Compound	Space group	System	Method	Lattice thermal conductivity within one 100 nm grain (a) [W/(m K)]	Lattice thermal conductivity within one 100 nm grain (b) [W/(m K)]	Lattice thermal conductivity within one 100 nm grain (c) [W/(m K)]
Ag1 Bi1 Ca1	P6<sub>3</sub>mc	at 300 K	r2SCAN+rVV10	1.2	1.2	1.6
Ba3P3N7	P2/c	at 300 K	r²SCAN	3.5	1.8	5.2
Bi4 O11 Ta2	P-1	at 300 K	r²SCAN	1.3	1.8	1.2
Eu2 Ge1 O8 Os1	C2	at 600 K	r²SCAN	1.9	1.4	2.0